Computed values

r2SCAN+rVV10 run on TlSbO₂ in C2/c, no. 15 finished: E_f = -1.21 eV/atom
r2SCAN+rVV10 run on C₁₅H₁₉NO₄S in P2₁, no. 4 finished: absolute value of the nuclear quadrupole coupling constant of sulfur = 46.1 MHz, highest NQR transition frequency for S = 24.2 MHz
DFT (r2SCAN) run on IrNiSi in Pnma, no. 62 finished: bulk resistivity times mean free path along the axis where the product is largest = 19.8 ×10⁻¹⁶ Ω m²
DFT (r2SCAN) run on GaCo₆Sc₁₂ in Im3̄, no. 204 finished: relative change in magnetic moment per unit volumetric strain, (dM/M)/(dV/V) = 4.35, bulk modulus of elasticity = 75.1 GPa
r2SCAN+U run on ordered Ga₀.₅Al₀.₅CrO₃ in R3, no. 146 finished: effective density of states in the valence band at room temperature = 5e+20 cm⁻³, energy offset ΔE to the next same-spin valence band = 0.05 eV, energy spacing ΔE between the α- and β-spin valence-band tops = 1.37 eV
r2SCAN+U run on BiCuO(AsO4) in P-1 finished: mean Bader effective charge QB of Bi = 1.98 e, mean Bader effective charge QB of Cu = 1.29 e, mean Bader effective charge QB of As = 2.82 e, mean Bader effective charge QB of O = -1.22 e
DFT (r2SCAN) run on Ga₃Mn₅Ge₂ in Cmcm, no. 63 finished: C11 = 145 GPa, C12 = 18.4 GPa, C13 = 53.2 GPa, C22 = 125 GPa, C23 = 22.5 GPa, C33 = 110 GPa
DFT (r2SCAN) run on LaSrSi₄N₇ in P6₃mc, no. 186 finished: calculated lowest direct bandgap = 3.07 eV
r2SCAN+rVV10 run on Cu2SbTe2 in P63/mmc (remark: metallic, and in good metals electrons carry most of the heat) finished: B/G = 2.68, P-wave velocity VP = 3.08 km s⁻¹, shear wave velocity = 1.54 km s⁻¹, average sound velocity = 1.72 km s⁻¹, θD = 182 K, minimum lattice thermal conductivity κ_min = 0.43 W/m-K
DFT (r2SCAN) run on Pa₂MgCa₃N₆ in C2/m, no. 12 finished: average volume of calcium atoms by Bader partitioning = 12.2 Å^3, average volume of magnesium atoms by Bader partitioning = 5.6 Å^3, average volume of protactinium atoms by Bader partitioning = 16.6 Å^3, average volume of nitrogen atoms by Bader partitioning = 16.8 Å^3
DFT (r2SCAN) run on V₄Mn₃NaO₁₂ in C2/m, no. 12 finished: Curie temperature = 489 K, T_ord (mean field) = 692 K, Curie-Weiss temperature θCW = 183 K, spin-wave bandwidth = 553 meV
DFT (r2SCAN) run on WZr₅ in Cm, no. 8 finished: D(EF) = 1.16 per eV per atom